Computed values

With HSE06, we obtain for a (001) film of CaH4Pt (film thickness ~10 Å, plane indexed on the ordered lattice, F replacing the outermost H atoms) a theoretical bandgap of 2.51 eV. Calculations on the (100) Sb2ScY surface (Pmmn) (8.4 Å thick layer) with PBEsol yield a theoretical bandgap of 0.00 eV.